First-principles data

When Re on Al's site in zinc-blende AlP (F-43m) is calculated with HSE06, the minimum Re–P interatomic distance in charge state -1 is 2.31 Å and the Re off-site displacement, q = -1 is 0.09 Å.